Calculated properties

According to hybrid DFT (HSE06), a C dangling bond (backed by three C, a C on a Si site of the top layer) with Sb in place of the C near the interface of SiO2 on the polar faces of 4H-SiC (model 4) (depth 1.1 Å in the 4H-SiC, SiO2 on Si-face (0001), interface 1) (remark: one site in one model) has a net spin moment of the cell at charge +2 of 0.00 μB, a minimum bond length at the Sb atom (Sb–C bond), charge state +2 of 2.025 Å and an IAO charge of the Sb atom, charge state +2 of 1.52 e.